Simulation summary

Compound  System  Functional  Remark  EB(Mg 2p3/2) − EB(substrate Mg 2p3/2) [eV]
bare MgO (100) substrate  surface Mg atom (bonded to 3 O, and to F of the adsorbate; 0.6 Å above the adsorbate-free surface's top heavy atom) beside reacted F2 (split into 2 × F (on Mg)), coverage 0.71 × 10¹⁴ cm⁻²  HSE06 ΔSCF on r2SCAN+rVV10 geometries  its lab check passed, but had no case like this; other products may be lower  1.33